Simulation summary

* K2FeO3 (space group C2/c): r2SCAN+U compression modulus 57 GPa
* InPa3N6 (space group Cmc21): r2SCANh computed energy gap 2.61 eV